DFT results

When ordered Al<sub>0.25</sub>In<sub>0.75</sub>N (Pm-3m) is calculated with DFT-PBE (remark: doubtful: the cell and its end members may not have kept one structure), the energy of mixing from AlN and InN in the Fm-3m structure is 192.6 meV/atom.
When ordered Al<sub>0.5</sub>In<sub>0.5</sub>N (P4/mmm) is calculated with DFT-PBEsol (remark: doubtful: it includes the strain energy of another functional's geometry), the energy of mixing from AlN and InN in the Fm-3m structure is 281.8 meV/atom.